Computed values

## Mn6CN2 (#162), Cl_N defect, on 1 of 6 sublattice sites
r²SCAN results
density of states within about 0.4 eV of the Fermi energy: 0.567 states/eV per atom
spin polarisation near the Fermi level: -17.91 %
total magnetic moment per cell: 52.5 μB
largest local spin magnetic moment μ_spin: 2.942 μB

## ordered Cd0.6Hg0.4Se0.2S0.8 (#44)
PBEsol results
average volume per atom: 25.7 Å³ per atom